First-principles data

According to DFT (r2SCAN), TiRu4Al3 (space group I4/mmm) (remark: −2.62 eV on another face) has a DFT-r2SCAN CO adsorption energy of -2.378 eV.
According to DFT (r2SCAN), the (11-20) surface plane of ZrTi2Co3 (space group P-3m1) (slab: large) has a DFT-r2SCAN CO adsorption energy of -2.887 eV.
According to DFT (r2SCAN), the (013) surface plane of MnPd2 (space group Pnma) has a DFT-r2SCAN CO adsorption energy of -1.955 eV.
At the DFT (r2SCAN) level, the (010) surface of Zr2NbC3 (space group Pnma) shows a DFT-r2SCAN CO adsorption energy of -1.089 eV.